{"formula": "ordered AlP0.5As0.5", "sg": "P3m1", "case": "on the lattice of Ga2PAs", "xc": "GGA-PBEsol", "hole effective mass mh* harmonically averaged over directions [m0]": 0.336}
{"formula": "HfZr2Pb3O9", "sg": "Pm", "xc": "GGA-PBEsol", "hole effective mass mh* harmonically averaged over directions [m0]": 0.566}
{"formula": "ordered W0.5Mo0.5S2", "sg": "P-6m2", "case": "-1.5% biaxial strain in the (0001) plane", "xc": "optB88-vdW", "hole effective mass mh* harmonically averaged over directions [m0]": 0.750}
{"formula": "LaNbO4", "sg": "I41/a", "xc": "GGA-PBE", "remark": "doubtful", "hole effective mass mh* harmonically averaged over directions [m0]": 2.230}
{"formula": "Ge2N2O", "sg": "Cmc21", "case": "+3% biaxial strain in the (001) plane, other dimensions held", "xc": "mBJ", "remark": "doubtful", "hole effective mass mh* harmonically averaged over directions [m0]": 2.708}
{"formula": "AlSi2NbO8", "sg": "I-4m2", "xc": "GGA-PBEsol", "hole effective mass mh* harmonically averaged over directions [m0]": 1.855}
{"formula": "GeSiO4", "sg": "C2", "case": "+1.6% biaxial strain in the (001) plane", "xc": "DFT-LDA", "remark": "doubtful", "hole effective mass mh* harmonically averaged over directions [m0]": 3.190}
{"formula": "ordered CsCl0.6Br0.4", "sg": "Immm", "xc": "GGA-PBEsol", "remark": "doubtful", "hole effective mass mh* harmonically averaged over directions [m0]": 1.465}